Ba-Ca-Zn-In compound BaCaZn2In2 in #164 / r2SCAN / 5p-projected electron count per Ba site in the occupied bands: 6.0 / Ba 5p-band center vs. E_F (occupied states): -14.04 eV / 3d-projected electron count per Zn site in the occupied bands: 10 / Zn 3d-band center vs. E_F (occupied states): -7.31 eV / 5s-projected electron count per In site in the occupied bands: 1.6 / In 5s-band center vs. E_F (occupied states): -5.49 eV
SnCrAgSe2S2 in #44 / r2SCAN / Cr spin moment magnitude (with SOC): 2.81 μ_B
YZrGe4 (yttrium zirconium germanide) in #38 / r2SCAN / average Bader volume per Y atom: 15.4 Å3 / average Bader volume per Zr atom: 14.8 Å3 / average Bader volume per Ge atom: 22.1 Å3
Hf-Nb-Mo-Ir compound HfNbMoIr in #216 / r2SCAN / 5d-projected electron count per Hf site in the occupied bands: 2.9 / Hf 5d-band center vs. E_F (occupied states): -3.06 eV / 4d-projected electron count per Nb site in the occupied bands: 4.1 / Nb 4d-band center vs. E_F (occupied states): -3.04 eV / 4d-projected electron count per Mo site in the occupied bands: 5.5 / Mo 4d-band center vs. E_F (occupied states): -2.20 eV
PrAcS3 (praseodymium actinium sulfide) in #62 / HSE06 (remark: 4f levels left out) / computed energy gap: 1.87 eV
Sc6Zn5Ge in Cmmm / r2SCAN / electronic density of states at the Fermi level N(E_F): 0.77 per eV per atom
CsHg3Br7 (cesium mercury bromide) in #12 / r2SCAN+rVV10 / splitting of the top two valence bands: 0.04 eV
C12H10BrN3O2S in #2 / r2SCAN / band gap E_g neglecting spin-orbit coupling (r2SCAN): 1.98 eV
spinel Ni2GeO4 / r2SCAN+U / VB1–VB2 splitting in the spin channel of the VBM: 0.03 eV
Sc-Zn-Ga compound Sc4ZnGa3 in #166 / r2SCAN / unscreened intraband plasma energy: 3.49 eV / smallest principal Drude plasma energy ħω_p: 3.30 eV / lowest plasmon frequency: 14.07 eV / solar absorptance of an opaque sample: 45 % / light transmittance τ_v of a 10 nm layer: 19 % / hyperbolic bandwidth: 0.00 eV
C12H10Cl2N2S2 in #9 / r2SCAN+rVV10 / K_0: 14 GPa
CsAgTe (cesium silver telluride) in #187 / r2SCAN+rVV10 / mean atomic volume: 36.6 Å3/atom
IrOsGd2P2O2 in #115 / r2SCAN / mean net atomic charge of Gd from Bader analysis: 2.05 e / mean net atomic charge of Os from Bader analysis: -0.21 e / mean net atomic charge of Ir from Bader analysis: -0.53 e / mean net atomic charge of P from Bader analysis: -0.32 e / mean net atomic charge of O from Bader analysis: -1.36 e
SnBa4TeBr2 in #10 / r2SCAN+rVV10 / colour parameter L*: 53 / a* value: 1 / colour coordinate b*: 4 / C* (CIELAB color): 4
Ca2ZnIn in P4/mmm / r2SCAN / colour parameter L*: 79 / a* value: 3 / colour coordinate b*: -5 / C* (CIELAB color): 6
Hf2AuZn2 in P4/mbm / r2SCAN / abs(C_Q) for Zn: 6.66 MHz / highest nuclear quadrupole resonance frequency of zinc: 1.88 MHz
La-Ni-Sn compound La2Ni2Sn3 in #63 / r2SCAN / ρλ product along the least favorable axis: 52.5 ×10⁻¹⁶ Ω m²
Ni3Mg2Si Laves phase / r2SCAN / reflectivity at 450 nm: 51 % / reflectivity at 550 nm: 55 % / reflectivity at 633 nm: 64 % / reflectivity at 650 nm: 65 %
Ca2Sb2S5 in P21/c / r2SCAN+rVV10 / electron effective mass along the b axis: 0.12 m0 / effective mass m_n* for electrons 3° away from the c axis: 7.2 m0
CrFe3Ni6 in P21/m / HSE06 / computed energy gap: 0.00 eV
KSb3O4Cl2 in #38 / r2SCAN / 2p-projected electron count per O site in the occupied bands: 5.0 / occupied O 2p band center relative to the valence band maximum: -3.61 eV / 3p-projected electron count per Cl site in the occupied bands: 5.6 / occupied Cl 3p band center relative to the valence band maximum: -1.77 eV
SrTe2F10 in #15 / r2SCAN+rVV10 / V_zz at the Sr nucleus: 4.40 ×10²¹ V/m² / EFG asymmetry (Sr): 0.26 / abs(C_Q) for Sr: 32.4 MHz / highest nuclear quadrupole resonance frequency of strontium: 5.38 MHz / V_zz at the Te nucleus: -36.6 ×10²¹ V/m² / EFG asymmetry (Te): 0.05
Cs2RbSbBr6 in P21/c / r2SCAN+rVV10 / 5p-projected electron count per Sb site in the occupied bands: 2.1 / 4p-projected electron count per Br site in the occupied bands: 5.6 / occupied Br 4p band center relative to the valence band maximum: -1.63 eV
MnPt2Zn in I4/mmm / r2SCAN / N(E_F) with SOC: 0.20 per eV per atom / cohesive energy per atom with spin-orbit coupling (SOC): 4.42 eV atom⁻¹